{"formula": "Cs2RbTaO8", "sg": "I-42m", "case": "fluorine replacing oxygen (FO) (7-fold site), substitution level 1/16", "xc": "DFT-LDA", "remark": "doubtful", "total spin magnetic moment of the cell [μB]": 1}
{"formula": "SnSSe", "sg": "Cm", "case": "bismuth replacing tin (BiSn) (next to 3 S and 3 Se), with 12.5% bismuth", "xc": "DFT-LDA", "remark": "doubtful", "total spin magnetic moment of the cell [μB]": 0.466, "highest spin magnetic moment among all atomic sites [μB]": 0.083}
{"formula": "perovskite potassium magnesium trifluoride", "sg": "Pm-3m", "case": "neutral potassium-site vacancy (VK), calculated in a cell of 40 atoms", "xc": "mBJ", "total spin magnetic moment of the cell [μB]": 1, "highest spin magnetic moment among all atomic sites [μB]": 0.052}
{"formula": "PtPd2", "sg": "P-3m1", "case": "cobalt replacing palladium (CoPd) (next to 12 Pd), substitution level 1/16", "xc": "GGA-PBE", "total spin magnetic moment of the cell [μB]": 5.445, "highest spin magnetic moment among all atomic sites [μB]": 2.239}
{"formula": "ordered CdS0.5Se0.5", "sg": "P3m1", "case": "antimony replacing selenium (SbSe) (site 1 of 3), substitution level 1/9", "xc": "DFT-LDA", "remark": "doubtful: the moment doesn't fit the electron count, so bands are partly filled on this k-mesh", "total spin magnetic moment of the cell [μB]": 0.555, "highest spin magnetic moment among all atomic sites [μB]": 0.260}
{"formula": "stishovite (SiO2)", "sg": "P42/mnm", "case": "neutral Si vacancy, 24-atom cell", "xc": "revPBE+D3(BJ)", "remark": "doubtful: the moment doesn't fit the electron count, so bands are partly filled on this k-mesh", "total spin magnetic moment of the cell [μB]": 3.458, "highest spin magnetic moment among all atomic sites [μB]": 0.509}
{"formula": "Ag2Nb2N3F3", "sg": "C2", "case": "Co substituting for Ag (next to 3 F and 2 N), 25% Co", "xc": "r²SCAN+rVV10", "total spin magnetic moment of the cell [μB]": 2, "highest spin magnetic moment among all atomic sites [μB]": 1.773}
{"formula": "MgB2TiO6", "sg": "R-3", "case": "Al substituting for Ti, 1 in 4", "xc": "PBE+U", "total spin magnetic moment of the cell [μB]": 0.998, "highest spin magnetic moment among all atomic sites [μB]": 0.075}
{"formula": "ordered Mg0.5Cd0.5Se", "sg": "P3m1", "case": "antimony replacing selenium (SbSe) (next to 3 Cd and 1 Mg), substitution level 1/18", "xc": "r²SCAN", "total spin magnetic moment of the cell [μB]": 1, "highest spin magnetic moment among all atomic sites [μB]": 0.229}
{"formula": "GeSi2N4", "sg": "P21/m", "case": "neutral silicon-site vacancy (VSi) (site 2 of 2), calculated in a cell of 28 atoms", "xc": "GGA-PBEsol", "total spin magnetic moment of the cell [μB]": 4.001, "highest spin magnetic moment among all atomic sites [μB]": 0.651}
{"formula": "ordered MgSe0.4Te0.6", "sg": "C2/m", "case": "manganese replacing magnesium (MnMg) (site 3 of 3), substitution level 1/15", "xc": "r²SCAN", "total spin magnetic moment of the cell [μB]": 4.999, "highest spin magnetic moment among all atomic sites [μB]": 4.429}
{"formula": "CsRbI2", "sg": "R-3m", "case": "neutral I vacancy, 28-atom cell", "xc": "GGA-PBE", "remark": "doubtful: the moment doesn't fit the electron count, so bands are partly filled on this k-mesh", "total spin magnetic moment of the cell [μB]": 0.773, "highest spin magnetic moment among all atomic sites [μB]": 0.005}